Calculated properties

gaseous MoEtCl, name: chloro(ethyl)molybdenum / binary-encounter-Bethe (BEB) theory on G0W0 levels//ωB97X-D3(BJ) (remark: not checked against measurements) / total electron-impact ionization cross section at 70 eV: 16.3 Å² / total electron-impact ionization cross section at 100 eV: 15.5 Å² / total electron-impact ionization cross section at 200 eV: 12.0 Å² / total electron-impact ionization cross section at 500 eV: 6.94 Å² / total electron-impact ionization cross section at 1000 eV: 4.17 Å²
gaseous SnHCl2, name: dichlorohydridotin / binary-encounter-Bethe (BEB) theory on G0W0 levels//ωB97X-D3(BJ) (remark: not checked against measurements) / total electron-impact ionization cross section at 70 eV: 11.4 Å² / total electron-impact ionization cross section at 100 eV: 10.7 Å² / total electron-impact ionization cross section at 200 eV: 7.96 Å² / total electron-impact ionization cross section at 500 eV: 4.44 Å² / total electron-impact ionization cross section at 1000 eV: 2.63 Å²
gaseous GeN, name: germanium mononitride / binary-encounter-Bethe (BEB) theory on G0W0 levels//ωB97X-D3(BJ) (remark: not checked against measurements) / total electron-impact ionization cross section at 70 eV: 5.69 Å² / total electron-impact ionization cross section at 100 eV: 5.37 Å² / total electron-impact ionization cross section at 200 eV: 4.09 Å² / total electron-impact ionization cross section at 500 eV: 2.32 Å² / total electron-impact ionization cross section at 1000 eV: 1.39 Å²
gaseous Ta(OMe)5, name: pentamethoxotantalum / binary-encounter-Bethe (BEB) theory on G0W0 levels//ωB97X-D3(BJ) (remark: not checked against measurements) / total electron-impact ionization cross section at 70 eV: 29.4 Å² / total electron-impact ionization cross section at 100 eV: 29.2 Å² / total electron-impact ionization cross section at 200 eV: 24.0 Å² / total electron-impact ionization cross section at 500 eV: 14.5 Å² / total electron-impact ionization cross section at 1000 eV: 8.85 Å²
gaseous MgI(NH2), name: amidoiodomagnesium / binary-encounter-Bethe (BEB) theory on G0W0 levels//ωB97X-D3(BJ) (remark: not checked against measurements) / total electron-impact ionization cross section at 70 eV: 11.3 Å² / total electron-impact ionization cross section at 100 eV: 10.4 Å² / total electron-impact ionization cross section at 200 eV: 7.63 Å² / total electron-impact ionization cross section at 500 eV: 4.23 Å² / total electron-impact ionization cross section at 1000 eV: 2.50 Å²
gaseous WCl2Br, name: bromodichlorotungsten / binary-encounter-Bethe (BEB) theory on G0W0 levels//ωB97X-D3(BJ) (remark: not checked against measurements) / total electron-impact ionization cross section at 70 eV: 16.4 Å² / total electron-impact ionization cross section at 100 eV: 15.6 Å² / total electron-impact ionization cross section at 200 eV: 11.9 Å² / total electron-impact ionization cross section at 500 eV: 6.81 Å² / total electron-impact ionization cross section at 1000 eV: 4.08 Å²
gaseous Ti(MeCp)Br3, name: tribromo(methylcyclopentadienyl)titanium / binary-encounter-Bethe (BEB) theory on G0W0 levels//ωB97X-D3(BJ) (remark: not checked against measurements) / total electron-impact ionization cross section at 70 eV: 31.0 Å² / total electron-impact ionization cross section at 100 eV: 29.5 Å² / total electron-impact ionization cross section at 200 eV: 22.7 Å² / total electron-impact ionization cross section at 500 eV: 13.1 Å² / total electron-impact ionization cross section at 1000 eV: 7.84 Å²
gaseous SbMe2(NHtBu), name: (tert-butylamido)dimethylantimony / binary-encounter-Bethe (BEB) theory on Hartree-Fock orbitals with an ωB97M-V threshold (remark: not checked against measurements) / total electron-impact ionization cross section at 70 eV: 23.5 Å² / total electron-impact ionization cross section at 100 eV: 22.6 Å² / total electron-impact ionization cross section at 200 eV: 17.6 Å² / total electron-impact ionization cross section at 500 eV: 10.2 Å² / total electron-impact ionization cross section at 1000 eV: 6.13 Å²
gaseous SnCl3(NMe2), name: trichloro(dimethylamido)tin / binary-encounter-Bethe (BEB) theory on G0W0 levels//ωB97X-D3(BJ) (remark: not checked against measurements) / total electron-impact ionization cross section at 70 eV: 21.7 Å² / total electron-impact ionization cross section at 100 eV: 20.8 Å² / total electron-impact ionization cross section at 200 eV: 16.1 Å² / total electron-impact ionization cross section at 500 eV: 9.23 Å² / total electron-impact ionization cross section at 1000 eV: 5.54 Å²
gaseous AsH2(SH), name: (sulfanyl)arsine / binary-encounter-Bethe (BEB) theory on G0W0 levels//ωB97X-D3(BJ) (remark: not checked against measurements) / total electron-impact ionization cross section at 70 eV: 9.31 Å² / total electron-impact ionization cross section at 100 eV: 8.58 Å² / total electron-impact ionization cross section at 200 eV: 6.28 Å² / total electron-impact ionization cross section at 500 eV: 3.45 Å² / total electron-impact ionization cross section at 1000 eV: 2.04 Å²
gaseous Fe(acac)3, name: tris(acetylacetonato)iron / binary-encounter-Bethe (BEB) theory on G0W0 levels//ωB97X-D3(BJ) (remark: not checked against measurements) / total electron-impact ionization cross section at 70 eV: 51.8 Å² / total electron-impact ionization cross section at 100 eV: 51.4 Å² / total electron-impact ionization cross section at 200 eV: 42.3 Å² / total electron-impact ionization cross section at 500 eV: 25.6 Å² / total electron-impact ionization cross section at 1000 eV: 15.7 Å²
gaseous Ir(O2CH)3, name: tris(formato)iridium / binary-encounter-Bethe (BEB) theory on G0W0 levels//ωB97X-D3(BJ) (remark: not checked against measurements) / total electron-impact ionization cross section at 70 eV: 21.3 Å² / total electron-impact ionization cross section at 100 eV: 21.7 Å² / total electron-impact ionization cross section at 200 eV: 18.4 Å² / total electron-impact ionization cross section at 500 eV: 11.5 Å² / total electron-impact ionization cross section at 1000 eV: 7.11 Å²
gaseous GeEtCl2, name: dichloro(ethyl)germanium / binary-encounter-Bethe (BEB) theory on G0W0 levels//ωB97X-D3(BJ) (remark: not checked against measurements) / total electron-impact ionization cross section at 70 eV: 16.4 Å² / total electron-impact ionization cross section at 100 eV: 15.6 Å² / total electron-impact ionization cross section at 200 eV: 11.9 Å² / total electron-impact ionization cross section at 500 eV: 6.76 Å² / total electron-impact ionization cross section at 1000 eV: 4.04 Å²
gaseous BMe(OH2), name: aqua(methyl)boron / binary-encounter-Bethe (BEB) theory on G0W0 levels//ωB97X-D3(BJ) (remark: not checked against measurements) / total electron-impact ionization cross section at 70 eV: 7.92 Å² / total electron-impact ionization cross section at 100 eV: 7.73 Å² / total electron-impact ionization cross section at 200 eV: 6.18 Å² / total electron-impact ionization cross section at 500 eV: 3.65 Å² / total electron-impact ionization cross section at 1000 eV: 2.22 Å²
gaseous NI2, name: nitrogen diiodide / binary-encounter-Bethe (BEB) theory on G0W0 levels//ωB97X-D3(BJ) (remark: not checked against measurements) / total electron-impact ionization cross section at 70 eV: 12.5 Å² / total electron-impact ionization cross section at 100 eV: 11.6 Å² / total electron-impact ionization cross section at 200 eV: 8.58 Å² / total electron-impact ionization cross section at 500 eV: 4.78 Å² / total electron-impact ionization cross section at 1000 eV: 2.83 Å²
gaseous InPhCl2, name: dichloro(phenyl)indium / binary-encounter-Bethe (BEB) theory on G0W0 levels//ωB97X-D3(BJ) (remark: not checked against measurements) / total electron-impact ionization cross section at 70 eV: 24.4 Å² / total electron-impact ionization cross section at 100 eV: 23.6 Å² / total electron-impact ionization cross section at 200 eV: 18.7 Å² / total electron-impact ionization cross section at 500 eV: 11.0 Å² / total electron-impact ionization cross section at 1000 eV: 6.72 Å²
gaseous MoCl2Br, name: bromodichloromolybdenum / binary-encounter-Bethe (BEB) theory on G0W0 levels//ωB97X-D3(BJ) (remark: not checked against measurements) / total electron-impact ionization cross section at 70 eV: 16.1 Å² / total electron-impact ionization cross section at 100 eV: 15.4 Å² / total electron-impact ionization cross section at 200 eV: 11.8 Å² / total electron-impact ionization cross section at 500 eV: 6.78 Å² / total electron-impact ionization cross section at 1000 eV: 4.07 Å²
gaseous InCl2(hmds), name: (bis(trimethylsilyl)amido)dichloroindium / binary-encounter-Bethe (BEB) theory on Hartree-Fock orbitals with an ωB97M-V threshold (remark: not checked against measurements) / total electron-impact ionization cross section at 70 eV: 33.6 Å² / total electron-impact ionization cross section at 100 eV: 32.7 Å² / total electron-impact ionization cross section at 200 eV: 25.9 Å² / total electron-impact ionization cross section at 500 eV: 15.2 Å² / total electron-impact ionization cross section at 1000 eV: 9.23 Å²
gaseous AsMe2(NHMe), name: dimethyl(methylamino)arsine / binary-encounter-Bethe (BEB) theory on G0W0 levels//ωB97X-D3(BJ) (remark: not checked against measurements) / total electron-impact ionization cross section at 70 eV: 16.6 Å² / total electron-impact ionization cross section at 100 eV: 15.9 Å² / total electron-impact ionization cross section at 200 eV: 12.3 Å² / total electron-impact ionization cross section at 500 eV: 7.04 Å² / total electron-impact ionization cross section at 1000 eV: 4.23 Å²
gaseous SeCl(NEtMe), name: chloro(ethylmethylamido)selenium / binary-encounter-Bethe (BEB) theory on G0W0 levels//ωB97X-D3(BJ) (remark: not checked against measurements) / total electron-impact ionization cross section at 70 eV: 19.1 Å² / total electron-impact ionization cross section at 100 eV: 18.3 Å² / total electron-impact ionization cross section at 200 eV: 14.2 Å² / total electron-impact ionization cross section at 500 eV: 8.14 Å² / total electron-impact ionization cross section at 1000 eV: 4.89 Å²
gaseous MgPhCl, name: chloro(phenyl)magnesium / binary-encounter-Bethe (BEB) theory on Hartree-Fock orbitals with an ωB97M-V threshold (remark: not checked against measurements) / total electron-impact ionization cross section at 70 eV: 18.4 Å² / total electron-impact ionization cross section at 100 eV: 17.6 Å² / total electron-impact ionization cross section at 200 eV: 13.7 Å² / total electron-impact ionization cross section at 500 eV: 7.87 Å² / total electron-impact ionization cross section at 1000 eV: 4.74 Å²
gaseous CoCl(CO), name: carbonylchlorocobalt / binary-encounter-Bethe (BEB) theory on G0W0 levels//ωB97X-D3(BJ) (remark: not checked against measurements) / total electron-impact ionization cross section at 70 eV: 9.75 Å² / total electron-impact ionization cross section at 100 eV: 9.97 Å² / total electron-impact ionization cross section at 200 eV: 8.72 Å² / total electron-impact ionization cross section at 500 eV: 5.64 Å² / total electron-impact ionization cross section at 1000 eV: 3.58 Å²
gaseous GeH3(hmds), name: (bis(trimethylsilyl)amino)germane / binary-encounter-Bethe (BEB) theory on G0W0 levels//ωB97X-D3(BJ) (remark: not checked against measurements) / total electron-impact ionization cross section at 70 eV: 33.1 Å² / total electron-impact ionization cross section at 100 eV: 31.5 Å² / total electron-impact ionization cross section at 200 eV: 24.2 Å² / total electron-impact ionization cross section at 500 eV: 13.8 Å² / total electron-impact ionization cross section at 1000 eV: 8.29 Å²
gaseous ZrCl3(NMe2), name: trichloro(dimethylamido)zirconium / binary-encounter-Bethe (BEB) theory on G0W0 levels//ωB97X-D3(BJ) (remark: not checked against measurements) / total electron-impact ionization cross section at 70 eV: 22.7 Å² / total electron-impact ionization cross section at 100 eV: 21.9 Å² / total electron-impact ionization cross section at 200 eV: 17.1 Å² / total electron-impact ionization cross section at 500 eV: 9.91 Å² / total electron-impact ionization cross section at 1000 eV: 5.97 Å²